GaN (P63mc), wurtzite structure, in compression along [0001], other stresses relaxed
functional: r2SCAN
distance between the Ga-N neighbours that the load stretches most (at 10% compressive strain): 1.937 Å
distance between the Ga-N neighbours that the load stretches most (at 12% compressive strain): 1.939 Å
distance between the Ga-N neighbours that the load stretches most (at 12.8% compressive strain): 1.940 Å
distance between the Ga-N neighbours that the load stretches most (at 14% compressive strain): 1.943 Å
distance between the Ga-N neighbours that the load stretches most (at 16% compressive strain): 1.951 Å